Simulation summary

Compound & Space group & Method & net spin moment [μ_B/atom] \\
\hline
VAlFe$_2$O$_6$ & P1, triclinic & r2SCAN+U & 0.00 \\